DFT results

[ωB97M-V//ωB97X-D3(BJ)] gas-phase dissociative electron attachment e⁻ + RhCp(thf) → Rh(thf)⁻ (as loosely held pieces) + Cp, thf: tetrahydrofuran (remark: not checked against measurements): thermodynamic threshold energy at 0 K = 2.78 eV
[r2SCAN+rVV10] clean Mo(110), reaction HfCl4 → HfCl4* (between the inhibitors) at a full inhibitor layer of trimethoxy(propyl)silane (bound by Si(nPr)(OMe)3 → SiC5H13O2* + CH2O* + ½ H2; 2.0 per nm²), less one molecule per cell,, A = 1.54 nm² per cell (remark: not checked against measurements; the top may be a constrained point on the way into the layer): apparent activation energy relative to the separated reactants = -0.88 eV, activation energy from the adsorbed state = 1.90 eV
[DFT-LDA] polar orthorhombic (Pca21) ZrO2 with C on 6.25% of the cation sites, stress-free, one quasi-random Zr30C2O64 cell (remark: not checked against measurements): Hill average of the bulk modulus, K_H = 210 GPa, arithmetic mean of the Voigt and Reuss shear moduli = 95 GPa
[PBE0-D3(BJ)] the gas-phase reaction Ge(NMe2)2 → GeH(NMe2) + MeN=CH2 (remark: not checked against measurements): molar enthalpy of reaction, Δ_rH_m, at 298 K = 147.5 kJ/mol, ΔrS(298 K, 1 bar) = 171 J/(mol K)
[one-shot HSE06 on r2SCAN+rVV10 orbitals and geometries] unsupported orthorhombic SnO₂(001) film (α-PbO₂ type, Pbcn, 6 cation layers), Miller indices referred to a 4.7 × 5.7 × 5.2 Å cell, clean surface (remark: not checked against measurements; a one-shot gap may be too wide; the k-mesh can miss a band edge): E_vac − E_CBM(bulk) averaged over both faces = 6.08 eV
[r2SCAN+rVV10] SiHMe3 adsorbed on bare AlN(10-10), coverage 1.08 per nm², intact (remark: at best metastable, as a reacted form is lower in r2SCAN+rVV10): surface deformation energy = 0.06 eV, energy cost of distorting the adsorbate from its free geometry to its adsorbed geometry = 0.11 eV, ΔE_int of the deformed adsorbate and slab = -1.22 eV, ΔE_c,nl on adsorption (nonlocal dispersion term) = -0.33 eV
[DFT (r2SCAN)] O vacancy capturing one H in amorphous In-Zn-O (In:Zn = 1:5), charge state +1, H bonded to two Zn atoms (1.63 and 1.72 Å), closest O 2.42 Å away from H (remark: a learned potential made the glass; this method's wavenumbers just missed their lab check): highest hydrogen mode frequency, harmonic = 1634 cm⁻¹, net atomic charge of H from Bader analysis = -0.43 e
[HSE06 on r2SCAN geometries] amorphous In-Ga-Zn-O (In:Ga:Zn = 1:2:1), H atom (of a hydroxyl; nearest O at 0.971 and 2.24 Å; its O has Ga at 1.90 Å (which has 4 O), Ga at 1.97 Å (5 O)) at interstitial H (charge +1; as a hydroxyl; nearest metals Ga at 2.4 Å, Ga at 2.4 Å, Zn at 2.4 Å, Ga at 2.7 Å and Zn at 2.8 Å) (remark: such values missed their lab check, which had only other elements; a learned potential made the glass): C_Q(²H) = 0.280 MHz, electric field gradient asymmetry parameter = 0.06
[rev-vdW-DF2] Cu in place of one Si atom in the top plane of the Si-terminated PtSi(011) surface, axes b < a < c (remark: this method missed its lab check on pure metals): substitution energy E_sub (Cu on the Si site, elemental solid reference states) = 0.62 eV, energy of the impurity at this site relative to the same kind of site 5.1 Å deep (negative means more stable here) = 0.08 eV
[PBEsol on r2SCAN+rVV10 geometries] Pca2_1 ZrO₂ (101) slab in vacuum (3 cation layers), polar along c, both faces bare and identified by their as-cleaved polarity (remark: not checked against measurements): energy of the parent bulk crystal relative to the bulk monoclinic (P21/c) phase = 52.3 meV per cation
[DFT-LDA] polar orthorhombic (Pca21) HfO₂ with Te on 3.12% of the cation sites, stress-free, one Hf₃₁TeO₆₄ SQS, most favourable unconstrained ferroelectric reversal path identified in a cell of 32 f.u. (remark: not checked against measurements): transition-state energy for polarization switching, relative to the initial polar state = 62.6 meV per formula unit
[transition-state theory on HSE06-D3(BJ)//r2SCAN+rVV10 with a CCSD(T) cluster correction] α-cristobalite SiO2(101) with 4.9 single silanols per nm², etch step (*O)3Si(OCH3) + HF(g) + H2O(g) → (*O)3SiF + CH3OH(g) + H2O(g) (HF replacing OCH3, with H2O as the proton's relay), 1.63 nm² cell (remark: r2SCAN+rVV10 missed its lab check on barriers): log10 of the forward rate constant (s⁻¹) at 25 °C, starting from the adsorbed reactant = -12.4, log10 of the forward rate constant (s⁻¹) at 250 °C, starting from the adsorbed reactant = -2.5, log10 of the forward rate constant (s⁻¹) at 600 °C, starting from the adsorbed reactant = 2.7